formula & symmetry & theory & RI (long-wavelength limit) & electronic contribution to the dielectric constant & index of refraction at 589 nm & Δn (long-wavelength limit) & birefringence value (Δn) at λ = 589 nm & Abbe number V_d \\
\hline
tetragonal CaMn₂F₆ & P4₂/mnm, #136 & r2SCAN+U shifted to the HSE06 gap & 1.47 & 2.15 & 1.48 & 0.023 & 0.024 & 76 \\